DFT results

GaNi6W (P4/mmm, no. 123), neutral vacant Ga site, supercell size: 32 atoms, reference: pure elements | MS0 (remark: doubtful: it includes the strain energy of another functional's geometry) | formation energy E_f 2.4 eV
InTi2N(11-20) slab (R-3m, no. 166), 6.1 Å slab | DFT (LDA) (remark: doubtful: it includes the strain energy of another functional's geometry) | surface energy 2.2 J/m²
AgW7(100) slab (Cmmm, no. 65), 7.9 Å slab | r²SCAN+SOC | DOS near E_F (about ±0.2 eV) 0.677 states/eV per atom
WNb2Se2Te4 (P3m1, no. 156), neutral vacant Se site (site 2 of 2), 36-atom simulation cell | HSE03 | DOS near E_F (about ±0.4 eV) 0.573 states/eV per atom
Ga2CuV (P4/mmm, no. 123), Ag replacing Cu, 1 out of 8 | PET-OMAD-S (machine-learned potential) | substitutional energy 0.7 eV
SnTi3 (Pm-3m, no. 221), Rh replacing Ti, 1 out of 24 | BEEF-vdW | DOS near E_F (about ±0.4 eV) 1.484 states/eV per atom
AlGa7N6P2 (P3m1, no. 156), S replacing P (next to 1 Al and 3 Ga), 1 out of 8 | r²SCAN+SOC | DOS near E_F (about ±0.4 eV) 0.061 states/eV per atom
ZnPSeS2, neutral Se-on-S antisite in a sheet, 30-atom simulation cell | DFT (LDA) | IP 5.9 eV
ZnCaO2(10-10) slab (P3121, no. 152), 15.7 Å slab | r²SCAN+D3(BJ) | electron affinity χ 2.1 eV
PdAu3Al (C2/m) | HSE03 | DOS near E_F (about ±0.4 eV) 0.263 states/eV per atom
GaZn3Ag4Ba2 (P-4m2, no. 115), neutral vacant Ag site (site 1 of 3), 30-atom simulation cell | hybrid DFT (HSE06) | DOS near E_F (about ±0.4 eV) 0.463 states/eV per atom
ordered ZnS0.125Se0.875 (P1, no. 1), neutral vacant Zn site (site 4 of 6), 32-atom simulation cell | DFT (LDA) (remark: doubtful: the moment doesn't fit the electron count, so bands are partly filled on this k-mesh) | net spin magnetic moment per cell 0.647 μ_B | maximum local spin moment 0.177 μ_B
ZnCd7Se5Te3 (P3m1, no. 156), neutral interstitial O, 48-atom simulation cell | HISS | calculated max. energy gap near E_F 1.366 eV | calculated HOMO-LUMO gap 1.366 eV
Al2In3P2As3(100) slab (Imm2, no. 44), 4.1 Å slab | DFT (PBEsol) | IP 5.3 eV
Al3Pd5 (Pbam, no. 55), Ga replacing Al (8-fold site), 1 out of 12 | DFT (PBEsol) | substitutional energy 0.5 eV
Ga2InZn9Ca3 (Fmm2, no. 42) | DFT (r2SCAN) | E_f -0.3 eV per atom